When dissociation of adsorbed Si3H8 into SiH3SiH2SiH2* and H* on the Ru/Si-terminated (110) surface of CsCl-type RuSi at an O precoverage of 12.3 nm⁻² (surface cell area 0.97 nm²) is calculated with r2SCAN+rVV10//rev-vdW-DF2 (remark: the same calculation in rev-vdW-DF2 missed its lab check on clean surfaces' barriers; the layer has a lower arrangement that the search missed; the surface itself rearranges; counts from the reactant's rearranged layer; the search may have missed a lower arrangement of the layer; may include a further rebuilding of the surface; the clean surface was searched harder than the layer; it binds differently on the clean surface), the difference in gas-referenced transition-state energy between the covered and clean surfaces (covered − clean) is 3.55 eV. When magnesium on the zirconium site complexed with yttrium on the zirconium site in monoclinic zirconium dioxide (space group P2_1/c) (in the q = -1 charge state) is calculated with r²SCAN, the atoms-in-molecules (AIM) charge of one oxygen atom 3.1 Å from the defect's center is -1.37 e, the 2-atom average of the O net atomic charge (Bader) at 3.2 Å from the defect center is -1.32 e, the 2-atom average of the O net atomic charge (Bader) at 3.9 Å from the defect center is -1.37 e, the atoms-in-molecules (AIM) charge of one zirconium atom 4.4 Å from the defect's center is 2.65 e and the atoms-in-molecules (AIM) charge of one zirconium atom 4.7 Å from the defect's center is 2.66 e.